Calculated properties

We ran PBEsol on monoclinic CuMo (space group P2₁/m) and found that its D(E) averaged from about 0.2 eV below to about 0.2 eV above E_F is 0.523 states/eV per atom, its mean Fermi speed is 4.643 10⁵ m/s, its directionally averaged bare plasma frequency is 5.619 eV and its ρ_0λ averaged over transport directions is 9.194 10⁻¹⁶ Ω m².

We ran PBEsol on monoclinic BiCs₂N₂Sb (space group Cm) and found that its D(E) averaged from about 0.4 eV below to about 0.4 eV above E_F is 0.588 states/eV per atom, its frequency of the highest optical mode at Γ in the computed cell is 1986 1/cm and its mixing energy relative to CsBiN and CsSbN in the C2/m structure is -1.352 meV/atom.